DFT results

PBE gives a sheet of GaAlTe2 (remark: doubtful) an ionization potential of 5.11 eV.
PET-OMat-S (machine-learned potential) gives rhombohedral ordered Ga0.4Al0.6As0.6Sb0.4 [R3m] a bulk modulus of 54 GPa.
r2SCAN+rVV10 predicts that a neutral Sn interstitial in Sn3PtSe8 [P-3m1] (36-atom cell, from the pure elements) has a formation energy of 0.56 eV.
HSE06@PBE gives a 2D slab of monoclinic AlB5N6 [Cm] (1-layer slab) a calculated band gap of 4.69 eV.
MACE-MPA-0 (machine-learned potential) gives a neutral H interstitial in monoclinic AlGa3GeO8 [Cm] (26-atom simulation cell, with respect to the elemental phases) a formation energy of -0.07 eV.
PBEsol predicts that rhombohedral ordered Mg0.5Zn0.5Te0.25Se0.75 [R3m] has a bulk modulus of 50 GPa.
PBE predicts that a (0001)-oriented surface of hcp cobalt (6.0 Å slab) has a net magnetic moment of 1.73 μB per atom.
PBEsol gives a (100)-oriented surface of orthorhombic NiPtSi2 [Pmn21] (3.5 Å slab) (remark: doubtful) a density of states within about 0.2 eV of the Fermi level of 0.747 states/eV per atom.